DFT results

PBEsol gives VLi2Se2 (P-4m2, #115) (+4.5% shear strain between [001] and [100]) a magnetization M of 0.60 μB per atom. PBEsol predicts that ZrCrN2 (P-6m2) (remark: not the ground state) has a magnetization M of 0.72 μB per atom.